compound & space group & system & theory & remark & result \\
\hline
Sc6Ag5Sn & - & thin film exposing the (001) face, ~7 Å slab cut parallel to {110} of the cubic parent structure, with Cu occupying the outermost Ag sites & HSEsol & doubtful & density of states N(E) averaged over approximately E_F ± 0.2 eV 0.788 states/eV per atom \\
Ga3Al2PAs4(010) surface & Cm & 4.0 Å thick & DFT-HSE06 & - & theoretical E_gap 2.49 eV \\
Y2BiCu3O6 & C2/m & - & DFT-r2SCAN & - & formation energy from the elements -2.07 eV atom⁻¹ \\
LaPt4Zn6 & P-6m2 & neutral zinc vacancy defect (12-fold site), 33 atoms per supercell, pure elements as reference & DFT-PBEsol & doubtful & formation energy E_f 1.73 eV \\
1T-vanadium(IV) sulfide & P-3m1 & scandium replacing vanadium, sublattice concentration 1/9 & DFT (LDA) & - & density of states N(E) averaged over approximately E_F ± 0.4 eV 0.668 states/eV per atom; spin polarization ratio near the Fermi energy 12.06 %; net magnetic moment of the simulation cell (spin only) 3.352 Bohr magnetons; maximum local spin moment 0.443 Bohr magnetons \\
MgV4O10 & Amm2 & tungsten replacing vanadium (9-fold site), sublattice concentration 1/12 & DFT-r2SCAN & - & net magnetic moment of the simulation cell (spin only) 7 Bohr magnetons; maximum local spin moment 0.785 Bohr magnetons \\
Nb11W5 & Pm-3m & - & DFT-r2SCAN & - & length of lattice vector a 6.504 angstrom \\
Ta3RhCo8 & P2/m & titanium replacing tantalum (next to 10 Co and 2 Rh), sublattice concentration 1/6 & DFT-PBEsol & - & density of states N(E) averaged over approximately E_F ± 0.4 eV 1.089 states/eV per atom \\
SrSnS2(100) surface & P21/m & 8.4 Å thick & DFT-HSE06 & - & theoretical direct gap E_g,dir 2.065 eV \\
imiterite (Ag2HgS2) & - & (010)-oriented surface, 3.9 Å thick & mTASK & - & conduction band minimum below the vacuum level 2.67 eV \\
Nb4NiInC2 & P-6m2 & (11-20) surface, 7.8 Å film & BLYP & - & work function φ 2.93 eV \\
TiTaO4(001) surface & P21/c & 10.1 Å thick & DFT-r2SCAN & - & maximum local spin moment 0.684 Bohr magnetons \\